[r2SCAN-D4//ωB97X-D3(BJ)] reactant complex of the gas-phase protolysis TiCpCl3 + HCOOH → Ti(HCOO)CpCl2 + HCl, spin-zero state (remark: not checked against measurements): enthalpy relative to the separated reactants at 298 K = -28.1 kJ mol⁻¹
[r2SCAN-D4//ωB97X-D3(BJ)] Pt(CH3)2(CO)···Si2H6 precursor complex on the gas-phase oxidative-addition pathway to Pt(SiH3)2(CH3)2(CO), spin-zero state (remark: not checked against measurements): enthalpy relative to the separated reactants at 298 K = -97.7 kJ mol⁻¹
[r2SCAN-D4//ωB97X-D3(BJ)] reactant complex of the gas-phase abstraction Si(CH3)3(N(CH3)2) + OH → Si(CH3)3(N(CH2)(CH3)) + H2O, spin-1/2 state (remark: not checked against measurements): enthalpy relative to the separated reactants at 298 K = -57.5 kJ mol⁻¹
[ωB97M-V//ωB97X-D3(BJ)] the reactant complex of the gas-phase reaction Hf(CH3)2Cp2 + Si(OH)(OSiH3)3 → Hf(OSi(OSiH3)3)(CH3)2Cp + CpH, singlet; second reactant: a molecular model of a lone silanol; surface modeled: silica (remark: not checked against measurements): enthalpy relative to the separated reactants at 298 K = -31.6 kJ mol⁻¹
[r2SCAN-D4//ωB97X-D3(BJ) (ωB97X-V for some structures)] MoClF4···Al(CH3)2F product complex formed by gas-phase ligand exchange between MoF5 and Al(CH3)2Cl, spin-1/2 state (remark: not checked against measurements): enthalpy relative to the separated reactants at 298 K = -176.8 kJ mol⁻¹
[ωB97M-V//ωB97X-D3(BJ)] PtCl2(CO)2···CH3OH precursor complex on the gas-phase oxidative-addition pathway to PtH(CH3O)Cl2(CO)2, spin-zero state (remark: not checked against measurements): enthalpy relative to the separated reactants at 298 K = -26.2 kJ mol⁻¹
[PW6B95-D3(BJ)//ωB97X-D3(BJ)] gas-phase ligand-exchange intermediate (reactants AlCl3 + Al(C2H5)3, products Al(C2H5)Cl2 + Al(C2H5)2Cl), on the singlet surface, new bonds made with the old ones still present (remark: not checked against measurements): enthalpy relative to the separated reactants at 298 K = -133.7 kJ mol⁻¹
[r2SCAN-D4//ωB97X-D3(BJ)] entrance-channel complex for HCl(g) + Si(O)(OSiH3)2(g) → SiCl(OH)(OSiH3)2(g), singlet; second reactant: a molecular model of a silanone, which is an Si=O; surface modeled: silica (remark: not checked against measurements): enthalpy relative to the separated reactants at 298 K = -43.9 kJ mol⁻¹
[r2SCAN-D4//ωB97X-D3(BJ)] product complex of the gas-phase protolysis Nb((CH3)3CN)(N(CH3)2)3 + HCOOH → Nb((CH3)3CN)(N(CH3)2)2(HCOO) + HN(CH3)2, spin-zero state (remark: not checked against measurements): enthalpy relative to the separated reactants at 298 K = -155.8 kJ mol⁻¹
[PW6B95-D3(BJ)//ωB97X-D3(BJ)] the reactant complex of the gas-phase abstraction Pt(CH3)2(cod) + H → Pt(cyclo[CH2CH2CHCHCH2CHCHCH])(CH3)2 + H2, doublet; cod: 1,5-cyclooctadiene (remark: not checked against measurements): enthalpy relative to the separated reactants at 298 K = -87.4 kJ mol⁻¹
[PBE0-D3(BJ)//ωB97X-D3(BJ)] intermediate of the gas-phase ligand exchange Hf(N(CH3)2)4 + BH3 → HfH(N(CH3)2)3 + BH2N(CH3)2, on the singlet surface, new bonds made with the old ones still present (remark: not checked against measurements): enthalpy relative to the separated reactants at 298 K = -219.6 kJ mol⁻¹
[PW6B95-D3(BJ)//ωB97X-D3(BJ) (ωB97X-V for some structures)] Ru(C6H6)···HI precursor complex on the gas-phase oxidative-addition pathway to RuH(C6H6)I, in the S = 1 spin state (remark: not checked against measurements): enthalpy relative to the separated reactants at 298 K = -73.0 kJ mol⁻¹